compound & symmetry & case & theory & remark & result \\
\hline
c-Si & - & (Bi_Si + Pt_Si) complex, minimum-energy configuration at every charge state & HSE06 & the spin is unsure & (+1/0) charge transition level above the VBM at -1.5% hydrostatic volume change 0.531 eV; (+1/0) charge transition level above the VBM at +1.5% hydrostatic volume change 0.531 eV; charge transition level ε(+1/0) relative to the VBM at +2% biaxial strain in the (001) plane, most favorable defect orientation 0.303 eV; defect level E(+1/0) − Ev in the most stable orientation, uniaxially stressed along [110] to -1% strain 0.425 eV \\
rhombohedral LaAlO3 & R-3c & Sr_La defect, minimum-energy configuration at every charge state & HSE06 & rough, as the host's stress is far from linear; the supercell may bias an open shell's anisotropy; not checked against measurements & (+1/0) charge transition level above the VBM at -1.5% hydrostatic volume change 0.087 eV; (+1/0) charge transition level above the VBM at +1.5% hydrostatic volume change 0.115 eV; ε(+1/0) − E_VBM at +2% biaxial (001) strain 0.120 eV; defect level E(+1/0) − Ev in the most stable orientation, uniaxially stressed along [100] to -1% strain 0.051 eV; defect level E(+1/0) − Ev in the most stable orientation, uniaxially stressed along [100] to +1% strain 0.064 eV \\
monoclinic ZrO2 & P21/c & Ga on Zr's site next to interstitial F, in its lowest form at each charge & HSE06 & not checked against measurements & (0/-2) charge transition level above the VBM at -1.5% hydrostatic volume change 2.052 eV; (0/-2) charge transition level above the VBM at +1.5% hydrostatic volume change 2.157 eV; ε(0/-2) − E_VBM at -2% biaxial (001) strain 2.235 eV; ε(0/-2) − E_VBM at +2% biaxial (001) strain 2.049 eV; Fermi level above EV at which the stable charge state changes between 0 and -2, at -1% strain under uniaxial stress along [100] 2.070 eV; Fermi level above EV at which the stable charge state changes between 0 and -2, at +1% strain under uniaxial stress along [100] 2.138 eV \\
w-AlN & - & (S_N + Zr_Al) complex, minimum-energy configuration at every charge state & HSE06 & not checked against measurements & (0/-1) charge transition level above the VBM at -1.5% hydrostatic volume change 5.552 eV; ε(0/-1) − E_VBM at -2% biaxial (001) strain 5.593 eV; defect level E(0/-1) − Ev in the most stable orientation, uniaxially stressed along [100] to -1% strain 5.540 eV; defect level E(0/-1) − Ev in the most stable orientation, uniaxially stressed along [100] to +1% strain 5.502 eV \\
rutile SnO2 & P42/mnm & Bi_Sn defect, minimum-energy configuration at every charge state & HSE06 & the supercell may bias an open shell's anisotropy; not checked against measurements & (0/-1) charge transition level above the VBM at -1.5% hydrostatic volume change 2.679 eV; (0/-1) charge transition level above the VBM at +1.5% hydrostatic volume change 2.431 eV; ε(0/-1) − E_VBM at -2% biaxial (001) strain 2.756 eV; ε(0/-1) − E_VBM at +2% biaxial (001) strain 2.395 eV; Fermi level above EV at which the stable charge state changes between 0 and -1, at -1% strain under uniaxial stress along [100] 2.572 eV; Fermi level above EV at which the stable charge state changes between 0 and -1, at +1% strain under uniaxial stress along [100] 2.536 eV \\
corundum (Al2O3) & - & (F_O + Zr_Al) complex, minimum-energy configuration at every charge state & HSE06 & the spin is unsure; the supercell may bias an open shell's anisotropy; not checked against measurements & (+1/0) charge transition level above the VBM at -1.5% hydrostatic volume change 6.594 eV; (+1/0) charge transition level above the VBM at +1.5% hydrostatic volume change 6.431 eV; ε(+1/0) − E_VBM at -2% biaxial (001) strain 6.359 eV; defect level E(+1/0) − Ev in the most stable orientation, uniaxially stressed along [100] to -1% strain 6.462 eV; defect level E(+1/0) − Ev in the most stable orientation, uniaxially stressed along [100] to +1% strain 6.434 eV \\
zinc-blende ZnSe & F-43m & Au on Zn's site, in its lowest form at each charge & HSE06 & not checked against measurements & (0/-1) charge transition level above the VBM at -1.5% hydrostatic volume change 0.711 eV; (0/-1) charge transition level above the VBM at +1.5% hydrostatic volume change 0.706 eV; charge transition level ε(0/-1) relative to the VBM at -2% biaxial strain in the (001) plane, most favorable defect orientation 0.710 eV; charge transition level ε(0/-1) relative to the VBM at +2% biaxial strain in the (001) plane, most favorable defect orientation 0.716 eV; defect level E(0/-1) − Ev in the most stable orientation, uniaxially stressed along [110] to -1% strain 0.688 eV; defect level E(0/-1) − Ev in the most stable orientation, uniaxially stressed along [110] to +1% strain 0.712 eV \\
ordered Hf0.5Zr0.5O2 & Pc & (La_Hf + W_Hf) complex, ordered alloy, lowest-energy configuration for each charge state & HSE06 & the supercell may bias an open shell's anisotropy; its two charges lie on unlike sites or axes; not checked against measurements & (0/-1) charge transition level above the VBM at -1.5% hydrostatic volume change 3.774 eV; (0/-1) charge transition level above the VBM at +1.5% hydrostatic volume change 3.690 eV; ε(0/-1) − E_VBM at -2% biaxial (001) strain 3.783 eV; Fermi level above EV at which the stable charge state changes between 0 and -1, at -1% strain under uniaxial stress along [100] 3.717 eV; Fermi level above EV at which the stable charge state changes between 0 and -1, at +1% strain under uniaxial stress along [100] 3.735 eV \\
MgO & Fm-3m & (Al_Mg + Li_Mg) complex, minimum-energy configuration at every charge state & HSE06 & the supercell may bias an open shell's anisotropy; not checked against measurements & (+1/0) charge transition level above the VBM at -1.5% hydrostatic volume change 0.039 eV; (+1/0) charge transition level above the VBM at +1.5% hydrostatic volume change 0.080 eV; charge transition level ε(+1/0) relative to the VBM at +2% biaxial strain in the (001) plane, most favorable defect orientation 0.076 eV; defect level E(+1/0) − Ev in the most stable orientation, uniaxially stressed along [110] to -1% strain 0.019 eV; defect level E(+1/0) − Ev in the most stable orientation, uniaxially stressed along [110] to +1% strain 0.034 eV \\
polar orthorhombic HfO2 & Pca21 & (Ti_Hf + H_i) complex, minimum-energy configuration at every charge state & HSE06 & the supercell may bias an open shell's anisotropy; not checked against measurements & (+1/0) charge transition level above the VBM at -1.5% hydrostatic volume change 3.438 eV; (+1/0) charge transition level above the VBM at +1.5% hydrostatic volume change 3.320 eV; ε(+1/0) − E_VBM at -2% biaxial (001) strain 3.484 eV; ε(+1/0) − E_VBM at +2% biaxial (001) strain 3.289 eV; Fermi level above EV at which the stable charge state changes between +1 and 0, at -1% strain under uniaxial stress along [100] 3.366 eV; Fermi level above EV at which the stable charge state changes between +1 and 0, at +1% strain under uniaxial stress along [100] 3.385 eV \\
rutile GeO2 & - & (As_Ge + Si_Ge) complex, minimum-energy configuration at every charge state & HSE06 & its two charges lie on unlike sites or axes; not checked against measurements & (+1/-1) charge transition level above the VBM at -1.5% hydrostatic volume change 3.691 eV; (+1/-1) charge transition level above the VBM at +1.5% hydrostatic volume change 3.437 eV; ε(+1/-1) − E_VBM at -2% biaxial (001) strain 3.742 eV; ε(+1/-1) − E_VBM at +2% biaxial (001) strain 3.456 eV; Fermi level above EV at which the stable charge state changes between +1 and -1, at -1% strain under uniaxial stress along [100] 3.587 eV; Fermi level above EV at which the stable charge state changes between +1 and -1, at +1% strain under uniaxial stress along [100] 3.547 eV \\
4H-SiC & P63mc & B on Si's site next to Mg on Si's site, in its lowest form at each charge & HSE06 & the spin is unsure; not checked against measurements & (0/-1) charge transition level above the VBM at -1.5% hydrostatic volume change 0.672 eV; (0/-1) charge transition level above the VBM at +1.5% hydrostatic volume change 0.666 eV; ε(0/-1) − E_VBM at -2% biaxial (001) strain 0.503 eV; ε(0/-1) − E_VBM at +2% biaxial (001) strain 0.631 eV; defect level E(0/-1) − Ev in the most stable orientation, uniaxially stressed along [100] to -1% strain 0.584 eV; defect level E(0/-1) − Ev in the most stable orientation, uniaxially stressed along [100] to +1% strain 0.649 eV \\
wurtzite GaN & P63mc & (Sn_Ga + N_i) complex, minimum-energy configuration at every charge state & HSE06 & the pair may not be bound; not checked against measurements & (+1/0) charge transition level above the VBM at -1.5% hydrostatic volume change 1.793 eV; (+1/0) charge transition level above the VBM at +1.5% hydrostatic volume change 1.893 eV; ε(+1/0) − E_VBM at -2% biaxial (001) strain 1.769 eV; ε(+1/0) − E_VBM at +2% biaxial (001) strain 1.808 eV; defect level E(+1/0) − Ev in the most stable orientation, uniaxially stressed along [100] to -1% strain 1.859 eV; defect level E(+1/0) − Ev in the most stable orientation, uniaxially stressed along [100] to +1% strain 1.879 eV \\
diamond-cubic Ge & Fd-3m & Sb on Ge's site next to a vacancy of Ge, in its lowest form at each charge & HSE06 & the spin is unsure & (-1/-2) charge transition level above the VBM at -1.5% hydrostatic volume change 0.414 eV; (-1/-2) charge transition level above the VBM at +1.5% hydrostatic volume change 0.420 eV; charge transition level ε(-1/-2) relative to the VBM at -2% biaxial strain in the (001) plane, most favorable defect orientation 0.314 eV; charge transition level ε(-1/-2) relative to the VBM at +2% biaxial strain in the (001) plane, most favorable defect orientation 0.219 eV; defect level E(-1/-2) − Ev in the most stable orientation, uniaxially stressed along [110] to -1% strain 0.310 eV; defect level E(-1/-2) − Ev in the most stable orientation, uniaxially stressed along [110] to +1% strain 0.381 eV \\
zinc-blende GaAs & F-43m & Ni_Ga defect, minimum-energy configuration at every charge state & HSE06 & - & (-1/-2) charge transition level above the VBM at -1.5% hydrostatic volume change 1.263 eV; charge transition level ε(-1/-2) relative to the VBM at -2% biaxial strain in the (001) plane, most favorable defect orientation 1.206 eV; defect level E(-1/-2) − Ev in the most stable orientation, uniaxially stressed along [110] to -1% strain 1.205 eV \\
alpha-CaF2 & - & (Y_Ca + V_Ca) complex, minimum-energy configuration at every charge state & HSE06 & the supercell may bias an open shell's anisotropy; not checked against measurements & (0/-1) charge transition level above the VBM at -1.5% hydrostatic volume change 1.497 eV; (0/-1) charge transition level above the VBM at +1.5% hydrostatic volume change 1.422 eV; charge transition level ε(0/-1) relative to the VBM at -2% biaxial strain in the (001) plane, most favorable defect orientation 1.532 eV; charge transition level ε(0/-1) relative to the VBM at +2% biaxial strain in the (001) plane, most favorable defect orientation 1.372 eV; defect level E(0/-1) − Ev in the most stable orientation, uniaxially stressed along [110] to -1% strain 1.467 eV; defect level E(0/-1) − Ev in the most stable orientation, uniaxially stressed along [110] to +1% strain 1.441 eV \\